DFT results

HSE run on Si, Zn_Si–F_i, charge 0, spin 1/2, about Cs symmetry, nucleus: Zn with 1 F at 2.07 Å and 3 Si at 2.32 to 2.51 Å, part of the defect, 2.51 Å from the atom with the most spin (remark: the isotropic part lacks core polarization) finished: smallest-magnitude principal value of the ⁶⁷Zn hyperfine tensor = -6.16 MHz, ⁶⁷Zn principal hyperfine coupling constant (intermediate in magnitude) = -40.7 MHz, ⁶⁷Zn principal hyperfine coupling constant (largest in magnitude) = -43.0 MHz
HSE run on GaInO4Zn in P2/m, Li_Zn–Si_Ga, Ga and Zn ordered in rows, charge +1, spin 1/2, about C1 symmetry, nucleus: Zn with 4 O at 1.97 to 2.03 Å, 2.03 Å from the atom with the most spin (remark: the isotropic part lacks core polarization) finished: smallest-magnitude principal value of the ⁶⁷Zn hyperfine tensor = -12.8 MHz, ⁶⁷Zn principal hyperfine coupling constant (intermediate in magnitude) = -13.1 MHz, ⁶⁷Zn principal hyperfine coupling constant (largest in magnitude) = -15.2 MHz
HSE run on OZn, N_O–V_O, charge +2, spin 1/2, about Cs symmetry, nucleus: Zn with 1 N at 1.88 Å and 2 O at 1.89 Å, 1.88 Å from the atom with the most spin (remark: the isotropic part lacks core polarization) finished: smallest-magnitude principal value of the ⁶⁷Zn hyperfine tensor = -32.8 MHz, ⁶⁷Zn principal hyperfine coupling constant (intermediate in magnitude) = -33.5 MHz, ⁶⁷Zn principal hyperfine coupling constant (largest in magnitude) = -43.3 MHz